| formula | space group | system | method | remark | log10 of the defect's own diffusion coefficient in cm²/s at 300 °C (along c) |
|---|---|---|---|---|---|
| tungsten disilicide (WSi2) | I4/mmm, No. 139 | W vacancy | PBEsol + transition-state theory with r2SCAN vibrations | the same calculation in r2SCAN missed its lab check on diffusion in compounds | -63.5 |
| molybdenum disilicide (MoSi2) | I4/mmm, No. 139 | Mo-Si divacancy | RPBE + transition-state theory with r2SCAN vibrations | the same calculation in r2SCAN missed its lab check on diffusion in compounds; a lower path may exist; uses lower magnetic states in which it wasn't relaxed | -38.6 |